Calculated properties

We ran PBEsol on HSE06 geometries on the complex formed by barium incorporated on the hafnium sublattice and tungsten incorporated on the hafnium sublattice in monoclinic hafnia [P21/c] (charge -2, spin 1, about C1 symmetry, nucleus: Hf with 7 O at 2.05 to 2.25 Å, 3.46 Å from the atom with the most spin) and found that its Voronoi atomic spin population ρ is 0.007 electrons.
When the complex formed by tantalum incorporated on the hafnium sublattice and a vacant oxygen site in ordered Hf0.5Zr0.5O2 [Pc] (polar orthorhombic phase, Hf and Zr in alternate (001) planes, charge -2, spin 1/2, on the O site with 1 Hf and 2 Zr at a mean 2.11 Å, about C1 symmetry, nucleus: Zr with 6 O at 2.03 to 2.31 Å, 3.06 Å from the atom with the most spin) is calculated with PBEsol on HSE06 geometries, the Voronoi atomic spin population ρ is 0.083 electrons.
When the complex formed by vanadium incorporated on the silicon sublattice and the hydrogen interstitial in 4H-silicon carbide (4H polytype, charge -2, spin 1, on the quasi-cubic site of Si, about Cs symmetry, nucleus: Si with 4 C at 1.83 to 1.90 Å, 3.16 Å from the atom with the most spin, mean of 3 alike) is calculated with DD-PBE0 on HSE06 geometries, the Voronoi atomic spin population ρ is 0.009 electrons.
We ran DFT-HSE06 on Ga on Si's site next to S on Si's site in diamond cubic Si [Fd-3m] (charge 0, spin 1/2, about C3v symmetry, nucleus: Ga with 3 Si at 2.38 Å and 1 S at 2.59 Å, part of the defect, 4.0 Å from the atom with the most spin) (remark: probably depends on the cell's size) and found that its Voronoi atomic spin population ρ is 0.024 electrons, its s contribution to the site's PAW-sphere spin magnetisation is 0.001 electrons and its p-projected spin magnetization within the atom's PAW sphere is 0.013 electrons.